First-principles data

Calculations on LuPtSn (P-62m) with r²SCAN yield an unscreened plasma frequency ωp from the r²SCAN functional of 3.25 eV, a r2SCAN resistivity of a square wire of width 8 nm at room temperature of 28.4 uOhm cm, a r2SCAN electron-phonon resistivity at 77 K in the Ziman approximation of 6.38 uOhm cm, an electron transport lifetime τtr at room temperature (Drude model, r2SCAN) of 15.4 fs, a phonon-limited (1/ρ)(dρ/dT) at room temperature of 0.343 % per K and a resistivity anisotropy ρ_max/ρ_min (r2SCAN) of 2.32. With the bands' velocities (r2SCAN, with PBEsol's spin-orbit correction), we obtain for hexagonal NiSb2Zr6 (P-62m) an unscreened plasma frequency ωp from the r²SCAN functional of 3.08 eV. Calculations on Ni5GaS (P4/mmm) with r²SCAN yield an unscreened plasma frequency ωp from the r²SCAN functional of 2.89 eV, a r2SCAN resistivity of a square wire of width 8 nm at room temperature of 47.1 uOhm cm, a r2SCAN electron-phonon resistivity at 77 K in the Ziman approximation of 4.07 uOhm cm, an electron transport lifetime τtr at room temperature (Drude model, r2SCAN) of 18.1 fs, a phonon-limited (1/ρ)(dρ/dT) at room temperature of 0.380 % per K and a resistivity anisotropy ρ_max/ρ_min (r2SCAN) of 1.02. With r²SCAN, we obtain for Li3Cu3Ga2 (R3m) an unscreened plasma frequency ωp from the r²SCAN functional of 7.50 eV, a r2SCAN resistivity of a square wire of width 8 nm at room temperature of 16.7 uOhm cm, a r2SCAN electron-phonon resistivity at 77 K in the Ziman approximation of 1.36 uOhm cm, an electron transport lifetime τtr at room temperature (Drude model, r2SCAN) of 10.7 fs, a phonon-limited temperature coefficient of resistivity α (r2SCAN, 300 K) of 0.368 % per K and a resistivity anisotropy ρ_max/ρ_min (r2SCAN) of 1.33. With r²SCAN, we obtain for cubic C4HfNb3 (Pm-3m) an unscreened plasma frequency ωp from the r²SCAN functional of 6.76 eV, a r2SCAN resistivity of a square wire of width 8 nm at room temperature of 32.5 uOhm cm, a r2SCAN electron-phonon resistivity at 77 K in the Ziman approximation of 3.43 uOhm cm, an electron transport lifetime τtr at room temperature (Drude model, r2SCAN) of 4.2 fs, a phonon-limited temperature coefficient of resistivity α (r2SCAN, 300 K) of 0.402 % per K and a ratio of the largest to the smallest principal resistivity of 1.00. With the bands' velocities (r2SCAN, with PBEsol's spin-orbit correction), we obtain for C14 Laves phase Re2Y an unscreened plasma frequency ωp from the r²SCAN functional of 3.65 eV. Calculations on Ti4SiN2 (Cmcm) with r²SCAN yield an unscreened plasma frequency ωp from the r²SCAN functional of 3.04 eV, a r2SCAN resistivity of a square wire of width 8 nm at room temperature of 37.1 uOhm cm, a r2SCAN electron-phonon resistivity at 77 K in the Ziman approximation of 3.74 uOhm cm, an electron transport lifetime τtr at room temperature (Drude model, r2SCAN) of 11.2 fs, a phonon-limited temperature coefficient of resistivity α (r2SCAN, 300 K) of 0.433 % per K and a resistivity anisotropy ρ_max/ρ_min (r2SCAN) of 3.40. With r²SCAN, we obtain for tetragonal HfSiV (P4/nmm) an unscreened plasma frequency ωp from the r²SCAN functional of 3.85 eV, a r2SCAN resistivity of a square wire of width 8 nm at room temperature of 30.1 uOhm cm, a r2SCAN electron-phonon resistivity at 77 K in the Ziman approximation of 1.52 uOhm cm, an electron transport lifetime τtr at room temperature (Drude model, r2SCAN) of 21.7 fs, a phonon-limited temperature coefficient of resistivity α (r2SCAN, 300 K) of 0.402 % per K and a ratio of the largest to the smallest principal resistivity of 2.29. With r²SCAN, we obtain for monoclinic Ag3InSr2 (Cm) an unscreened plasma frequency ωp from the r²SCAN functional of 3.36 eV, a r2SCAN resistivity of a square wire of width 8 nm at room temperature of 38.1 uOhm cm, a r2SCAN electron-phonon resistivity at 77 K in the Ziman approximation of 9.71 uOhm cm, a Drude transport lifetime τtr at room temperature of 9.8 fs, a phonon-limited temperature coefficient of resistivity α (r2SCAN, 300 K) of 0.341 % per K and a resistivity anisotropy ρ_max/ρ_min (r2SCAN) of 2.33. With the bands' velocities (r2SCAN, with PBEsol's spin-orbit correction), we obtain for LiOsGe4 (I4/mcm) an unscreened plasma frequency ωp from the r²SCAN functional of 3.61 eV. With r²SCAN, we obtain for Y2Pd5Au5 (C2/m) an unscreened plasma frequency ωp from the r²SCAN functional of 4.06 eV, a r2SCAN resistivity of a square wire of width 8 nm at room temperature of 30.4 uOhm cm, a r2SCAN electron-phonon resistivity at 77 K in the Ziman approximation of 2.48 uOhm cm, an electron transport lifetime τtr at room temperature (Drude model, r2SCAN) of 24.3 fs, a phonon-limited temperature coefficient of resistivity α (r2SCAN, 300 K) of 0.346 % per K and a ratio of the largest to the smallest principal resistivity of 2.68. With r²SCAN, we obtain for ScNiRhSi3 (I4/mmm) an unscreened plasma frequency ωp from the r²SCAN functional of 3.66 eV, a r2SCAN resistivity of a square wire of width 8 nm at room temperature of 47.5 uOhm cm, a r2SCAN electron-phonon resistivity at 77 K in the Ziman approximation of 5.28 uOhm cm, an electron transport lifetime τtr at room temperature (Drude model, r2SCAN) of 9.4 fs, a phonon-limited (1/ρ)(dρ/dT) at room temperature of 0.376 % per K and a resistivity anisotropy ρ_max/ρ_min (r2SCAN) of 2.04.